Crystal & Symmetry & Theory & Formation energy [eV/atom] & lab value \\
\hline
As3In4S & I-42m & r²SCAN+rVV10 & -0.34 & - \\
AgAsI2Sr2 & P63/mmc & r²SCAN+rVV10 & -1.41 & - \\
Pb2Pd & I4/mcm & r²SCAN & -0.22 & - \\
ordered CaTe0.25S0.75 & C2/m & r²SCAN+rVV10 & -2.30 & - \\
KScSe2 & P63/mmc & r²SCAN & -1.88 & - \\
Bi12IrTa2ReO28 & P1 & HSE06 & -1.43 & - \\
MoSbSnV5W16 & I4mm & r²SCAN & -0.01 & - \\
CuMg6Ni11O18 & P-1 & r²SCAN+U & -1.81 & - \\
Na2Ba3HgPo2Te2 & R-3m & r²SCAN+rVV10 & -1.47 & - \\
Cu2HfS3 & P31c & r²SCAN & -1.03 & - \\
NbO3Rb2 & C2/m & r²SCAN & -2.16 & - \\
F6FeLiRb2 & Fm-3m & r²SCAN+U & -2.98 & - \\
2H-Ag & - & r²SCAN & 0.01 & - \\
ScSiS3 & R-3 & r²SCAN+rVV10 & -1.41 & - \\
Mg2HfS4 & Cmmm & r²SCAN+rVV10 & -1.74 & - \\
cubic O2Zr & - & r²SCAN & -3.69 & O2Zr (baddeleyite, P21/c): formation enthalpy -258.2 kcal/mol \\